With r2SCAN+rVV10, we obtain for the etch step CF3I(g) → CF3 (on 1 O) + I (on 2 Hf), with the surface's O-Hf and Hf-O formed, and O-Hf and Hf-O parted (CF3I breaking its C-I bond) on clean (001)-oriented slab of monoclinic HfO₂ (surface area of 1.06 nm² per cell) (remark: the surface is metastable, as it has a lower form) a Bader charge of the reacting Hf atom in the activated complex of 2.66 e, a Bader charge of the reacting O atom in the activated complex of -1.15 e, a Bader charge of the reacting C atom in the activated complex of 1.91 e and a Bader charge of the reacting I atom in the activated complex of -0.17 e.

Calculations on the ligand transfer F* + Al(CH3)3 → CH3* + AlF(CH3)2, which hands CH3 to a top Hf atom (originally bonded to 6 F; already with 2 CH3 in place of as many F) on HfF₄ (100) surface (surface area of 1.52 nm² per cell) with r2SCAN+rVV10 (remark: the saddle covers only part of the step; the saddle may be that of another motion) yield a Bader charge of the reacting Hf atom in the activated complex of 2.50 e, a Bader charge of the reacting F atom in the activated complex of -0.76 e, a Bader charge of the reacting Al atom in the activated complex of 2.40 e and a Bader charge of the reacting C atom in the activated complex of -0.38 e.